DFT (LDA) gives P at the N position (6-fold site) in Mg3MnN3 in No. 63 (on 1 of 12 sublattice sites) a total magnetization of the cell of 0.026 Bohr magnetons and a maximum site-projected spin moment of 1.711 Bohr magnetons.
r2SCAN+rVV10 gives Co at the Cu position in rhombohedral beta-CuCNS (25% Co-doped) a total magnetization of the cell of 2 Bohr magnetons and a maximum site-projected spin moment of 1.778 Bohr magnetons.
hybrid DFT (HSE06) gives Si substituting for As (next to 3 Al and 1 B) in AlB2As3 in P3m1 (1 in 27) (remark: doubtful) a total magnetization of the cell of 0.000 Bohr magnetons and a maximum site-projected spin moment of 0.000 Bohr magnetons.
r2SCAN+rVV10 predicts that Sn at the Ga position in Ga2MnWO8 in No. 65 (on 1 of 8 sublattice sites) has a total magnetization of the cell of 13 Bohr magnetons and a maximum site-projected spin moment of 2.782 Bohr magnetons.